Computed values

With MACE-MPA-0 (machine-learned potential), we obtain for rhombohedral lanthanum yttrium aluminum oxide (LaYAl$_2$O$_6$) (R32, #155) (-0.8% (0001) biaxial strain) an energy relative to the unstrained structure of 1.949 meV atom⁻¹ and a half-trace of the in-plane stress tensor (compression negative) of -3.639 GPa. Calculations on monoclinic mercury zirconium tantalum oxide (HgZrTa$_2$O$_8$) (Cm, #8) with HSE06@PBE yield a calculated band gap of 3.26 eV. Calculations on Cd2SSe (Cm) (+1.5% shear strain between [100] and [010]) with LDA yield an average electron effective mass of 0.07 m₀. With PBEsol, we obtain for tetragonal intermetallic W$_2$Ni (I4/mmm, #139) a minimum optical phonon frequency ω$_{min}$ at the Γ point (imaginary modes negative) of 116.5 cm⁻¹.